Calculated properties

crystal; space group; system; method; remark; result
trigonal Nb2WMoSe8; P3m1; neutral vacancy on the selenium sublattice (VSe) (site 4 of 8), 36 atoms per supercell, pure elements as reference; r²SCAN+rVV10; -; E_f 3.7 eV
orthorhombic Ag7Zn2Ga2; Imm2; (010)-oriented surface, 11.7 Å thin film; DFT-PBEsol; -; E_vac − E_F 4.3 eV
Nb2AsP; C2; -; rev-vdW-DF2; doubtful: the k-points may have missed a band edge, or a crossing of bands; calculated gap between the highest occupied and lowest unoccupied levels 0.067 eV
triclinic Rh7In3; P-1; -; DFT-r2SCAN; -; density of electronic states g(E) within roughly 0.4 eV on either side of the Fermi level 1.011 states/eV per atom